Computed values

When the (100) surface of NpRh2Ge2 (I4/mmm) (4.0 Å film) is calculated with LDA, the work function φ is 4.3 eV.
When the (11-20) surface of Ba2AuSi (R3m) (8.9 Å film) is calculated with PBEsol, the work function φ is 2.5 eV.
We ran N12 on the (001) RhAg8 surface (I4/mmm, tetragonal) (film thickness 4.1 Å) and found that its work function φ is 4.2 eV.
When the (010) surface of La5FeAg2 (Pbam) (6.1 Å film) is calculated with HISS+SOC, the work function φ is 3.1 eV.
When the (100) Ti2Ga5 surface (P4/mbm, tetragonal) (film thickness 13.6 Å) is calculated with r²SCAN+SOC, the work function φ is 3.9 eV.
When the (110) MgRhPdZn surface (F-43m, cubic) (film thickness 8.6 Å) is calculated with MVS, the work function φ is 4.4 eV.
When a (10-11) film of Fe4Ni (about 8 Å thick ({733} on the underlying cubic axes), with Mn for the outermost Fe) is calculated with r²SCAN, the work function φ is 4.1 eV.
We ran TASK on the (100) Cu7Al3 surface (C2/m, monoclinic) (film thickness 19.2 Å) and found that its work function φ is 4.0 eV.
When the (100) surface of BaPd2Sn2 (P4/nmm) (9.5 Å film) is calculated with r²SCAN+D3(BJ)-ATM, the work function φ is 3.7 eV.
We ran LDA on the (110) TiMo3 surface (Fm-3m, cubic) (film thickness 11.0 Å) and found that its work function φ is 4.7 eV.
When the (010) TaRu6Ga5 surface (Cmmm, orthorhombic) (film thickness 6.4 Å) is calculated with r²SCAN, the work function φ is 4.6 eV.
We ran r²SCAN+SOC on the (11-20) LaAu2ZnAl2 surface (P-3m1, trigonal) (film thickness 6.6 Å) and found that its work function φ is 4.1 eV.
When the (010) surface of Sc3Sb2Te (C2/m) (12.3 Å film) is calculated with HSE06 (remark: doubtful), the work function φ is 3.9 eV.
When the (110) La4YCu5 surface (P4/mmm, tetragonal) (film thickness 7.5 Å) is calculated with r²SCAN (remark: doubtful: the cells may differ in a second way, such as a distortion that only some of them made, so their differences needn't come from the stated change), the work function φ is 2.9 eV.
We ran r²SCAN on the (11-20) VGe2 surface (P6_222, hexagonal) (film thickness 6.3 Å) and found that its work function φ is 4.2 eV.
We ran rMS-RPBEl on the (110) surface of Sc2RhZn (Fm-3m) (11.5 Å film) and found that its work function φ is 3.5 eV.